* gas-phase reaction Ti(NiPr2)4 → TiH(NiPr2)3 + iPrN=CMe2: ωB97M(2)//PBE0-D3(BJ) (remark: not checked against measurements) single-step enthalpy barrier at 298 K 193.6 kJ mol⁻¹
* gas-phase reaction Pb(OEt)2 → PbH(OEt) + MeCHO: CCSD(T)//PBE0-D3(BJ) (remark: not checked against measurements; the saddle lies below the separated products) single-step enthalpy barrier at 298 K 109.8 kJ mol⁻¹
* the gas-phase reaction MoO2Br2 + Si(OH)2(OSiH3)2 → MoO(OSi(OH)(OSiH3)2)(OH)Br2, second reactant: a molecular model of a geminal silanol; surface modeled: silica: PBE0-D3(BJ)//ωB97X-D3(BJ) (remark: not checked against measurements) enthalpic barrier at 298 K from infinitely separated reactants along the singlet reaction path 49.9 kJ mol⁻¹
* the gas-phase reaction W(OEt)6 + NH3 → W(NH2)(OEt)5 + EtOH: r²SCAN-D4//PBE0-D3(BJ) (remark: not checked against measurements; the barrier from the reactants' complex may be much higher) single-step enthalpy barrier at 298 K from separated reactants 98.7 kJ mol⁻¹